formula  symmetry  functional  remark  m$_{h}$* (harmonic average over directions) [m_0]
InScGa$_{2}$O$_{6}$  R3, no. 146  r²SCAN  doubtful  1.924